aqueous [Cu(NO3)(OH)(H2O)3], square pyramidal, doublet, ligand bound by 1 O; ligand, in any protonation state: nitrate by ωB97M-V/SMD//B3LYP-D4 with no outer waters -> IAO partial charge of Cu 1.41 e, IAO-derived net charge of bound NO<sub>3</sub> -0.86 e, IAO partial charge of the OH ligand -0.76 e, IAO group charge averaged over the water ligands 0.07 e, IAO charge on the most positive H 0.435 e, spin population at the Cu center 0.75
[Cu(C<sub>3</sub>H<sub>4</sub>N<sub>2</sub>)<sub>2</sub>]⁺ in aqueous solution, linear, singlet, ligand bound by 2 ring N, protonated at ring N ×2; ligand, in any protonation state: pyrazole by ωB97M-V/SMD//B3LYP-D4 with no outer waters -> IAO partial charge of Cu 0.69 e, mean intrinsic atomic orbital charge per pyrazole ligand 0.15 e, IAO charge on the most positive H 0.379 e
neutral complex [Cu(C<sub>5</sub>HF<sub>6</sub>O<sub>2</sub>)(H<sub>2</sub>O)<sub>2</sub>] in water, distorted tetrahedral, singlet, ligand bound by 2 carbonyl O; ligand, in any protonation state: hexafluoroacetylacetonate by ωB97M-V/SMD//B3LYP-D4 with no outer waters -> IAO partial charge of Cu 0.76 e, intrinsic atomic orbital charge on the hexafluoroacetylacetonate ligand -0.87 e, IAO group charge averaged over the water ligands 0.06 e, IAO charge on the most positive H 0.432 e
aqueous [Cu(C2H2N3)(H2O)5]⁺, octahedral, doublet, ligand bound by 1 ring N; ligand, in any protonation state: 1,2,4-triazole by ωB97M-V/SMD//B3LYP-D4 with no outer waters -> IAO partial charge of Cu 1.42 e, intrinsic atomic orbital charge on the 1,2,4-triazole ligand -0.71 e, IAO group charge averaged over the water ligands 0.06 e, IAO charge on the most positive H 0.440 e, spin population at the Cu center 0.77
[Cu(CH<sub>4</sub>N<sub>2</sub>O)(H<sub>2</sub>O)<sub>5</sub>]2+ in water, octahedral, doublet, ligand bound by 1 carbonyl O; ligand, in any protonation state: urea by ωB97M-V/SMD//B3LYP-D4 with no outer waters -> IAO partial charge of Cu 1.46 e, intrinsic atomic orbital charge on the urea ligand 0.11 e, IAO group charge averaged over the water ligands 0.08 e, IAO charge on the most positive H 0.441 e, spin population at the Cu center 0.80
aqueous [Cu(C4H4NO2)(H2O)4]⁺, square pyramidal, doublet, ligand bound by 1 amide N; ligand, in any protonation state: succinimidate by ωB97M-V/SMD//B3LYP-D4 with no outer waters -> IAO partial charge of Cu 1.42 e, intrinsic atomic orbital charge on the succinimidate ligand -0.57 e, IAO group charge averaged over the water ligands 0.04 e, IAO charge on the most positive H 0.440 e, spin population at the Cu center 0.75
Cu(C<sub>3</sub>H<sub>5</sub>NO<sub>2</sub>S)(H<sub>2</sub>O)⁻ (aq), distorted T-shaped, singlet, ligand bound by 1 amine N and 1 thiol S; ligand, in any protonation state: L-cysteinate by ωB97M-V/SMD//B3LYP-D4 with no outer waters -> IAO partial charge of Cu 0.62 e, intrinsic atomic orbital charge on the L-cysteinate ligand -1.71 e, q<sub>IAO</sub>(H2O ligand) 0.08 e, IAO charge on the most positive H 0.435 e
aqueous [Cu(NH2OH)(H2O)5]²⁺, octahedral, doublet, ligand bound by 1 amine N, protonated at O on N; ligand, in any protonation state: hydroxylamine by ωB97M-V/SMD//B3LYP-D4 with no outer waters -> IAO partial charge of Cu 1.43 e, IAO-derived net charge of bound NH<sub>2</sub>OH 0.12 e, IAO group charge averaged over the water ligands 0.09 e, IAO charge on the most positive H 0.443 e, spin population at the Cu center 0.77
[Cu(C<sub>2</sub>H<sub>7</sub>NO)(H<sub>2</sub>O)<sub>2</sub>]⁺ in aqueous solution, T-shaped, singlet, ligand bound by 1 amine N, protonated at alcohol O; ligand, in any protonation state: ethanolamine by ωB97M-V/SMD//B3LYP-D4 with no outer waters -> IAO partial charge of Cu 0.71 e, intrinsic atomic orbital charge on the ethanolamine ligand 0.22 e, IAO group charge averaged over the water ligands 0.04 e, IAO charge on the most positive H 0.442 e
neutral complex [Cu(C<sub>2</sub>H<sub>3</sub>O<sub>2</sub>)<sub>2</sub>(H<sub>2</sub>O)<sub>3</sub>] in water, square pyramidal, doublet, ligand bound by 2 carboxyl O; ligand, in any protonation state: acetate by ωB97M-V/SMD//B3LYP-D4 with no outer waters -> IAO partial charge of Cu 1.42 e, mean intrinsic atomic orbital charge per acetate ligand -0.72 e, IAO group charge averaged over the water ligands 0.01 e, IAO charge on the most positive H 0.425 e, spin population at the Cu center 0.76
neutral complex [Cu(C<sub>6</sub>H<sub>6</sub>O<sub>7</sub>)(H<sub>2</sub>O)<sub>3</sub>] in water, octahedral, doublet, ligand bound by 1 alcohol OH and 2 carboxyl O, protonated at carboxyl O and coordinated alcohol O; ligand, in any protonation state: citrate by ωB97M-V/SMD//B3LYP-D4 with no outer waters -> IAO partial charge of Cu 1.43 e, intrinsic atomic orbital charge on the citrate ligand -1.65 e, IAO group charge averaged over the water ligands 0.07 e, IAO charge on the most positive H 0.438 e, spin population at the Cu center 0.77
[Cu(C<sub>2</sub>H<sub>8</sub>N<sub>2</sub>)<sub>2</sub>(H<sub>2</sub>O)<sub>2</sub>]2+ in water, octahedral, doublet, ligand bound by 4 amine N; ligand, in any protonation state: ethylenediamine by ωB97M-V/SMD//B3LYP-D4 with no outer waters -> IAO partial charge of Cu 1.30 e, mean intrinsic atomic orbital charge per ethylenediamine ligand 0.32 e, IAO group charge averaged over the water ligands 0.03 e, IAO charge on the most positive H 0.416 e, spin population at the Cu center 0.67
neutral complex [Cu(HO<sub>2</sub>)<sub>2</sub>(H<sub>2</sub>O)<sub>3</sub>] in water, square pyramidal, doublet, ligand bound by 2 O, protonated at O ×2; ligand, in any protonation state: peroxide by ωB97M-V/SMD//B3LYP-D4 with no outer waters -> IAO partial charge of Cu 1.35 e, avg. IAO charge on a bound HO<sub>2</sub> ligand -0.72 e, IAO group charge averaged over the water ligands 0.03 e, IAO charge on the most positive H 0.431 e, spin population at the Cu center 0.68
aqueous [Cu(NH2OH)2(H2O)]⁺, T-shaped, singlet, ligand bound by 2 amine N, protonated at O on N ×2; ligand, in any protonation state: hydroxylamine by ωB97M-V/SMD//B3LYP-D4 with no outer waters -> IAO partial charge of Cu 0.70 e, avg. IAO charge on a bound NH<sub>2</sub>OH ligand 0.10 e, q<sub>IAO</sub>(H2O ligand) 0.09 e, IAO charge on the most positive H 0.430 e
neutral complex [Cu(C<sub>4</sub>H<sub>4</sub>O<sub>6</sub>)(H<sub>2</sub>O)<sub>3</sub>] in water, octahedral, doublet, ligand bound by 1 alcohol OH and 2 carboxyl O, protonated at alcohol O and coordinated alcohol O; ligand, in any protonation state: L-tartrate by ωB97M-V/SMD//B3LYP-D4 with no outer waters -> IAO partial charge of Cu 1.43 e, intrinsic atomic orbital charge on the L-tartrate ligand -1.65 e, IAO group charge averaged over the water ligands 0.08 e, IAO charge on the most positive H 0.439 e, spin population at the Cu center 0.77
Cu(C<sub>2</sub>H<sub>5</sub>O<sub>7</sub>P<sub>2</sub>)(H<sub>2</sub>O)<sub>4</sub>⁻ (aq), distorted square pyramidal, doublet, ligand bound by 1 phosphoryl O, protonated at alcohol O and phosphoryl O; ligand, in any protonation state: 1-hydroxyethane-1,1-diphosphonate by ωB97M-V/SMD//B3LYP-D4 with no outer waters -> IAO partial charge of Cu 1.44 e, intrinsic atomic orbital charge on the 1-hydroxyethane-1,1-diphosphonate ligand -2.47 e, IAO group charge averaged over the water ligands 0.01 e, IAO charge on the most positive H 0.439 e, spin population at the Cu center 0.77
neutral complex [Cu(HS)(H<sub>2</sub>O)] in water, linear, singlet; ligand, in any protonation state: sulfide by ωB97M-V/SMD//B3LYP-D4 with no outer waters -> IAO partial charge of Cu 0.62 e, IAO-derived net charge of bound HS -0.72 e, q<sub>IAO</sub>(H2O ligand) 0.10 e, IAO charge on the most positive H 0.444 e
[Cu(N<sub>2</sub>H<sub>4</sub>)(H<sub>2</sub>O)<sub>2</sub>]⁺ in aqueous solution, T-shaped, singlet, ligand bound by 1 amine N; ligand, in any protonation state: hydrazine by ωB97M-V/SMD//B3LYP-D4 with no outer waters -> IAO partial charge of Cu 0.73 e, IAO-derived net charge of bound N<sub>2</sub>H<sub>4</sub> 0.21 e, IAO group charge averaged over the water ligands 0.03 e, IAO charge on the most positive H 0.445 e
[Cu(SO<sub>4</sub>)<sub>2</sub>]3− in water, linear, singlet, ligand bound by 2 sulfuryl O; ligand, in any protonation state: sulfate by ωB97M-V/SMD//B3LYP-D4 with no outer waters -> IAO partial charge of Cu 0.69 e, avg. IAO charge on a bound SO<sub>4</sub> ligand -1.84 e
neutral complex [Cu(CH<sub>3</sub>O<sub>3</sub>S)(H<sub>2</sub>O)<sub>3</sub>] in water, roughly tetrahedral, singlet, ligand bound by 1 sulfuryl O; ligand, in any protonation state: methanesulfonate by ωB97M-V/SMD//B3LYP-D4 with no outer waters -> IAO partial charge of Cu 0.74 e, intrinsic atomic orbital charge on the methanesulfonate ligand -0.82 e, IAO group charge averaged over the water ligands 0.03 e, IAO charge on the most positive H 0.435 e
aqueous [Cu(NH3)2(H2O)4]²⁺, octahedral, doublet by ωB97M-V/SMD//B3LYP-D4 with no outer waters -> IAO partial charge of Cu 1.42 e, mean q<sub>IAO</sub> per NH₃ ligand 0.17 e, IAO group charge averaged over the water ligands 0.06 e, IAO charge on the most positive H 0.428 e, spin population at the Cu center 0.76